Calculated properties

Compound & Symmetry & Theory & Bulk modulus [GPa] \\
\hline
Na$_2$TeO$_4$ & Pbcn & r2SCAN & 73 \\
ZnZr$_2$C & Cmcm & r2SCAN & 134 \\